First-principles data

According to r²SCAN, LaCu4P3 [P4/mmm] has a magnitude of the Cu quadrupole coupling constant of 9.43 MHz and a highest pure quadrupole resonance frequency of copper of 4.98 MHz.

At the r²SCAN level, Zr3InN [P4/mbm] shows a magnitude of the N quadrupole coupling constant of 1.36 MHz and a highest pure quadrupole resonance frequency of nitrogen of 1.02 MHz.

According to r2SCAN+rVV10, AuBS2 [C2/c] has a magnitude of the S quadrupole coupling constant of 19.1 MHz and a highest pure quadrupole resonance frequency of sulfur of 9.57 MHz.

At the r²SCAN level, Ti5MoBi2 [I4/mmm] shows a magnitude of the Bi quadrupole coupling constant of 12.4 MHz and a highest pure quadrupole resonance frequency of bismuth of 2.07 MHz.

At the r2SCAN+rVV10 level, La4As2N2Se [C2/m] shows a magnitude of the N quadrupole coupling constant of 0.365 MHz, a highest pure quadrupole resonance frequency of nitrogen of 0.333 MHz, an EFG tensor eigenvalue Vzz for Se of 1.72 ×10²¹ V/m² and a selenium electric field gradient (EFG) asymmetry parameter of 0.86.

According to r2SCAN+rVV10, ordered Sr3BiSb0.5P0.5 [P21/c] has a magnitude of the Sb quadrupole coupling constant of 106 MHz, a highest pure quadrupole resonance frequency of antimony of 29.2 MHz, an EFG tensor eigenvalue Vzz for P of 1.63 ×10²¹ V/m² and a phosphorus electric field gradient (EFG) asymmetry parameter of 0.85.

According to r²SCAN, CaCuSF [P4/nmm] has a magnitude of the Cu quadrupole coupling constant of 1.11 MHz, a highest pure quadrupole resonance frequency of copper of 0.555 MHz, an EFG tensor eigenvalue Vzz for S of 0.59 ×10²¹ V/m², a sulfur electric field gradient (EFG) asymmetry parameter of 0.00, a magnitude of the S quadrupole coupling constant of 0.996 MHz and a highest pure quadrupole resonance frequency of sulfur of 0.498 MHz.

At the r²SCAN level, Ti2Mn2IrPtAl2 [P-4m2] shows a magnitude of the Al quadrupole coupling constant of 0.555 MHz and a highest pure quadrupole resonance frequency of aluminum of 0.152 MHz.